At the HSE06 ΔSCF on r2SCAN geometries level, an oxygen divacancy (V_O–V_O) in rutile GeO2 (charge +2, atom: O with 3 Ge at 1.76 to 1.87 Å, 3.9 Å from the defect) (remark: such values missed their lab check) shows a core-level O 1s binding-energy shift (relative to the perfect crystal) of 1.17 eV. At the LAK ΔSCF on r2SCAN geometries level, an O atom (neighbours In at 2.08 Å (which has 4 O), In at 2.17 Å (5 O), In at 2.33 Å (6 O), In at 2.35 Å (5 O); 2.71 Å from the defect) at an O vacancy holding one H (charge +1; as H on metal; the missing O was bonded to 3 In and 1 Ga; nearest metals In at 2.0 Å, In at 2.2 Å, In at 2.3 Å, Ga at 2.8 Å and Zn at 3.2 Å) in a-In–Ga–Zn–O with cation ratio In:Ga:Zn = 3:1:2 (remark: not checked against measurements; a learned potential made the glass; without the cell's charged background, about 0.2 eV higher per unit of positive charge) shows a core-level O 1s binding-energy shift (relative to its element's mean in the defect-free film) of -0.02 eV. At the r2SCAN ΔSCF on r2SCAN+rVV10 geometries level, an O atom (bonded to H and C, and to Al of the surface) of intact adsorbed EtOH on bare NiAl (110) substrate (surface coverage 1.08 nm⁻²) (remark: not checked against measurements) shows a core-level O 1s binding-energy shift (relative to O bonded to H and C in gaseous EtOH, after adding the adsorbate-free surface's work function) of -0.03 eV, an initial-state part of the O 1s shift (relative to O bonded to H and C in gaseous EtOH, after adding the adsorbate-free surface's work function) of 2.95 eV and a final-state (screening) part of the O 1s shift (relative to O bonded to H and C in gaseous EtOH, after adding the adsorbate-free surface's work function) of -2.98 eV. At the HSE06 ΔSCF on r2SCAN geometries level, an O atom (neighbours Ga at 1.82 Å (which has 4 O), Ga at 2.06 Å (5 O), Zn at 2.06 Å (4 O), In at 2.25 Å (6 O)) in a-In–Ga–Zn–O with cation ratio In:Ga:Zn = 2:2:1 (pristine structure from quench run 7) (remark: not checked against measurements; a learned potential made the glass) shows a core-level O 1s binding-energy shift (relative to its element's mean in the defect-free film) of 0.34 eV. At the HSE06 ΔSCF on r2SCAN geometries level, an O atom (of a hydroxyl; neighbours Ga at 1.92 Å (which has 5 O), Ga at 2.06 Å (5 O); H at 0.979 Å; 0.98 Å from the defect) at interstitial H (charge -1; as a hydroxyl; nearest metals Ga at 2.4 Å, Ga at 2.6 Å, Zn at 2.9 Å, In at 2.9 Å and Zn at 3.0 Å) in amorphous InGaZnO4 (remark: a learned potential made the glass; it may ionize in a larger cell; metals trap two of the electrons, and in HSE06 such forms are almost never as stable as charge +1; includes a lasting rearrangement of the glass; without the cell's charged background, about 0.2 eV higher per unit of positive charge) shows a core-level O 1s binding-energy shift (relative to its element's mean in the defect-free film) of 1.80 eV. According to HSE06 ΔSCF on r2SCAN+rVV10 geometries, an O atom (in C3H7O2Si; bonded to C; accepting 2 H bonds from O) of the adsorbed product of the step O-SiMe2(NMe2)* + HCOOH → O-SiMe2(O2CH)* + HNMe2 (earlier: SiMe2(NMe2)2 binds at O-H and loses NMe2 as HNMe2) on α-cristobalite SiO2(101) with 4.9 single silanols per nm² (coverage 0.61 per nm²) (remark: not checked against measurements; the product may have lower forms) has a core-level O 1s binding-energy shift (relative to O bonded to C in gaseous HCOOH) of -0.05 eV. At the r2SCAN ΔSCF level, an O atom (neighbours Zn at 2.05 Å (which has 4 O), Ga at 2.08 Å (4 O), In at 2.16 Å (6 O), In at 2.19 Å (6 O); 3.81 Å from the defect) at interstitial H (charge -1; as H on metal; nearest metals Ga at 1.8 Å, In at 2.1 Å, Zn at 2.6 Å, Zn at 2.7 Å and In at 3.0 Å) in a-In–Ga–Zn–O with cation ratio In:Ga:Zn = 2:1:1 (remark: not checked against measurements; a learned potential made the glass; usually not the lowest form at this charge; without the cell's charged background, about 0.2 eV higher per unit of positive charge) shows a core-level O 1s binding-energy shift (relative to its element's mean in the defect-free film) of -0.26 eV. At the LAK ΔSCF on r2SCAN geometries level, an O atom (of a hydroxyl; neighbours Ga at 1.87 Å (which has 4 O), Zn at 1.96 Å (4 O); H at 0.999 Å; 1.0 Å from the defect) at interstitial H (charge -1; as a hydroxyl; nearest metals Ga at 2.4 Å, Zn at 2.6 Å, Zn at 2.8 Å, In at 2.9 Å and Ga at 3.0 Å) in a-In–Ga–Zn–O with cation ratio In:Ga:Zn = 4:2:3 (remark: a learned potential made the glass; metals trap two of the electrons, and in HSE06 such forms are almost never as stable as charge +1; without the cell's charged background, about 0.2 eV higher per unit of positive charge) shows a core-level O 1s binding-energy shift (relative to its element's mean in the defect-free film) of 1.99 eV. According to r2SCAN ΔSCF, an O atom (neighbours Ga at 1.81 Å (which has 4 O), In at 2.11 Å (5 O), In at 2.24 Å (6 O)) in a-In–Ga–Zn–O with cation ratio In:Ga:Zn = 1:3:2 (pristine structure from quench run 4) (remark: not checked against measurements; a learned potential made the glass) has a core-level O 1s binding-energy shift (relative to its element's mean in the defect-free film) of -0.67 eV. According to r2SCAN ΔSCF, an O atom (neighbours Ga at 1.84 Å (which has 4 O), Zn at 2.01 Å (3 O), Zn at 2.10 Å (4 O), In at 2.21 Å (6 O); 3.74 Å from the defect) at an O vacancy (charge +2; the missing O was bonded to 3 In and 1 Zn; nearest metals In at 2.1 Å, In at 2.2 Å, Zn at 2.4 Å, In at 2.8 Å and Zn at 3.5 Å) in a-In–Ga–Zn–O with cation ratio In:Ga:Zn = 1:1:2 (remark: not checked against measurements; a learned potential made the glass; includes a lasting rearrangement of the glass; without the cell's charged background, about 0.2 eV higher per unit of positive charge) has a core-level O 1s binding-energy shift (relative to its element's mean in the defect-free film) of -0.03 eV. At the r2SCAN ΔSCF on r2SCAN+rVV10 geometries level, an O atom (bonded to 3 Al of the surface; one of 3 alike) of reacted O3 (split into 3 × O (on Al)) on bare (111)-oriented aluminum surface (surface coverage 0.91 nm⁻²) (remark: not checked against measurements; other products may be lower) shows a core-level O 1s binding-energy shift (relative to O bonded to O in gaseous O3, after adding the adsorbate-free surface's work function) of -6.55 eV, an initial-state part of the O 1s shift (relative to O bonded to O in gaseous O3, after adding the adsorbate-free surface's work function) of -2.89 eV and a final-state (screening) part of the O 1s shift (relative to O bonded to O in gaseous O3, after adding the adsorbate-free surface's work function) of -3.66 eV. According to HSE06 ΔSCF on HSE06+D3(BJ) geometries, an O atom (bonded to 1 O at 1.44 Å and 1 Hf at 2.02 Å with an angle of 107°; 0.0 Å from the defect's centre; 2.4 Å into the amorphous HfO2 from the interface) at an O dangling bond (backed by one Hf) (charge +1; 2.4 Å into the amorphous HfO2 from the interface) in a stack of amorphous HfO2 on monolayer MoS2 (remark: atoms' shifts narrowly missed their lab check; one small model of the interface; atoms move off their sites) has a core-level O 1s binding-energy shift (relative to the same atom without the defect) of 1.75 eV.